DFT results

Compound & Space group & System & Method & Result \\
\hline
monoclinic ZrO2 & P21/c & N on O's site next to N on O's site, charge +4, at a 3-fold site of O, C1 symmetry, atom: one of the defect's two N, with 1 N and 3 Zr as neighbours & r2SCAN & Einstein wavenumber ν̃_E in the stiffest direction with the remaining atoms held fixed 1613 cm-1; middle principal Einstein frequency of the atom with the rest of the lattice held fixed 347 cm-1; ν̃_E (softest axis, all other atoms fixed) 250 cm-1 \\
3C-SiC & F-43m & interstitial H, 3C polytype, charge -1, Td symmetry, atom: the defect's H, with 4 Si and 6 C as neighbours & r2SCAN & Einstein wavenumber ν̃_E in the stiffest direction with the remaining atoms held fixed 1414 cm-1; middle principal Einstein frequency of the atom with the rest of the lattice held fixed 1411 cm-1; ν̃_E (softest axis, all other atoms fixed) 1407 cm-1 \\
α-quartz SiO₂ & P3₂21 & N-P pair (N_O–P_Si), charge +1, C1 symmetry, atom: the defect's N, with 1 P and 1 Si as neighbours & PBEsol at r²SCAN's lattice & Einstein wavenumber ν̃_E in the stiffest direction with the remaining atoms held fixed 994 cm-1 \\
monoclinic Ga₂O₃ & - & Sn-H pair (Sn_Ga–Hᵢ), charge 0, at a 6-fold site of Ga, Cs symmetry, atom: the defect's H, with 2 Ga as neighbours & r2SCAN & Einstein wavenumber ν̃_E in the stiffest direction with the remaining atoms held fixed 1659 cm-1; middle principal Einstein frequency of the atom with the rest of the lattice held fixed 1514 cm-1; ν̃_E (softest axis, all other atoms fixed) 1019 cm-1 \\